{"compound": "rock-salt barium selenide", "space_group": "Fm-3m", "method": "AFQMC on cohesion (with the RPA's size correction)", "AFQMC cohesive energy [eV per atom]": 4.63, "correlation fraction of the cohesive energy (E_coh^corr/E_coh) [%]": 28, "measured": "cohesive energy 800 kJ/mol, or 4.15 eV per atom (heats of formation)"}
{"compound": "cubic antiperovskite Sr3SbN", "method": "AFQMC on cohesion (with the RPA's size correction)", "AFQMC cohesive energy [eV per atom]": 3.59, "correlation fraction of the cohesive energy (E_coh^corr/E_coh) [%]": 46.9}
{"compound": "defect chalcopyrite ZnGa2Te4", "space_group": "I-4", "method": "AFQMC on cohesion (with the RPA's size correction)", "AFQMC cohesive energy [eV per atom]": 2.864, "correlation fraction of the cohesive energy (E_coh^corr/E_coh) [%]": 49}
{"compound": "Mg2AsN3", "space_group": "Cmc21", "method": "AFQMC on cohesion (with the RPA's size correction)", "AFQMC cohesive energy [eV per atom]": 4.136, "correlation fraction of the cohesive energy (E_coh^corr/E_coh) [%]": 50}
{"compound": "α-tellurium dioxide", "space_group": "P41212", "method": "AFQMC on cohesion (with the RPA's size correction)", "AFQMC cohesive energy [eV per atom]": 3.66, "correlation fraction of the cohesive energy (E_coh^corr/E_coh) [%]": 69, "measured": "cohesive energy 241.8 kcal/mol"}
{"compound": "Ca4NH5", "space_group": "Immm", "method": "AFQMC on cohesion (with the RPA's size correction)", "AFQMC cohesive energy [eV per atom]": 3.07, "correlation fraction of the cohesive energy (E_coh^corr/E_coh) [%]": 31}
{"compound": "SrH2O", "space_group": "P21/m", "method": "AFQMC on cohesion (with the RPA's size correction)", "AFQMC cohesive energy [eV per atom]": 3.75, "correlation fraction of the cohesive energy (E_coh^corr/E_coh) [%]": 29}
{"compound": "NaIO3", "space_group": "R3m", "method": "AFQMC on cohesion (with the RPA's size correction)", "AFQMC cohesive energy [eV per atom]": 3.03, "correlation fraction of the cohesive energy (E_coh^corr/E_coh) [%]": 70}
{"compound": "LiBeAsO4", "space_group": "I-4", "method": "AFQMC on cohesion (with the RPA's size correction)", "AFQMC cohesive energy [eV per atom]": 4.94, "correlation fraction of the cohesive energy (E_coh^corr/E_coh) [%]": 38}
{"compound": "stannite Cu2ZnSiTe4", "space_group": "I-42m", "method": "AFQMC on cohesion (with the RPA's size correction)", "AFQMC cohesive energy [eV per atom]": 3.13, "correlation fraction of the cohesive energy (E_coh^corr/E_coh) [%]": 54}
{"compound": "HgP", "space_group": "R-3m", "method": "AFQMC on cohesion (with the RPA's size correction)", "AFQMC cohesive energy [eV per atom]": 2.02, "correlation fraction of the cohesive energy (E_coh^corr/E_coh) [%]": 88.6}
{"compound": "Mg2SiO4 (magnesium orthosilicate)", "space_group": "P-3m1", "method": "AFQMC on cohesion (with the RPA's size correction)", "AFQMC cohesive energy [eV per atom]": 5.77, "correlation fraction of the cohesive energy (E_coh^corr/E_coh) [%]": 30}
{"compound": "tetragonal strontium stannate", "space_group": "I4/mcm", "method": "AFQMC on cohesion (with the RPA's size correction)", "AFQMC cohesive energy [eV per atom]": 5.18, "correlation fraction of the cohesive energy (E_coh^corr/E_coh) [%]": 39.7}
{"compound": "Ca2H3I", "space_group": "P-3m1", "method": "AFQMC on cohesion (with the RPA's size correction)", "AFQMC cohesive energy [eV per atom]": 2.93, "correlation fraction of the cohesive energy (E_coh^corr/E_coh) [%]": 28}
{"compound": "Sr2SF2", "space_group": "P-3m1", "method": "AFQMC on cohesion (with the RPA's size correction)", "AFQMC cohesive energy [eV per atom]": 5.10, "correlation fraction of the cohesive energy (E_coh^corr/E_coh) [%]": 25}
{"compound": "Y2O2Se (yttrium oxyselenide)", "space_group": "P-3m1", "method": "AFQMC on cohesion (with the RPA's size correction)", "AFQMC cohesive energy [eV per atom]": 6.82, "correlation fraction of the cohesive energy (E_coh^corr/E_coh) [%]": 28}
{"compound": "Mg2ZnP2", "space_group": "P3m1", "method": "AFQMC on cohesion (with the RPA's size correction)", "AFQMC cohesive energy [eV per atom]": 2.948, "correlation fraction of the cohesive energy (E_coh^corr/E_coh) [%]": 47}
{"compound": "BiLiCl4", "space_group": "Cmmm", "method": "AFQMC on cohesion (with the RPA's size correction)", "AFQMC cohesive energy [eV per atom]": 3.04, "correlation fraction of the cohesive energy (E_coh^corr/E_coh) [%]": 42.6}
{"compound": "Mg4ZnO5", "space_group": "I4/m", "method": "AFQMC on cohesion (with the RPA's size correction)", "AFQMC cohesive energy [eV per atom]": 4.89, "correlation fraction of the cohesive energy (E_coh^corr/E_coh) [%]": 32}
{"compound": "ZnLiCsO2", "space_group": "I-4m2", "method": "AFQMC on cohesion (with the RPA's size correction)", "AFQMC cohesive energy [eV per atom]": 3.567, "correlation fraction of the cohesive energy (E_coh^corr/E_coh) [%]": 44}
{"compound": "NaLiCdO2", "space_group": "P3m1", "method": "AFQMC on cohesion (with the RPA's size correction)", "AFQMC cohesive energy [eV per atom]": 3.40, "correlation fraction of the cohesive energy (E_coh^corr/E_coh) [%]": 45}
{"compound": "fluorite-type lead fluoride", "method": "AFQMC on cohesion (with the RPA's size correction)", "AFQMC cohesive energy [eV per atom]": 4.181, "correlation fraction of the cohesive energy (E_coh^corr/E_coh) [%]": 40, "measured": "PbF2 (phase not stated): cohesive energy 3.51 eV per atom (heats of formation)"}
{"compound": "MgB4 (magnesium tetraboride)", "space_group": "Pnma", "method": "AFQMC on cohesion (with the RPA's size correction)", "AFQMC cohesive energy [eV per atom]": 5.25, "correlation fraction of the cohesive energy (E_coh^corr/E_coh) [%]": 28}
{"compound": "K2NiF4-type calcium orthogermanate", "method": "AFQMC on cohesion (with the RPA's size correction)", "AFQMC cohesive energy [eV per atom]": 5.372, "correlation fraction of the cohesive energy (E_coh^corr/E_coh) [%]": 36}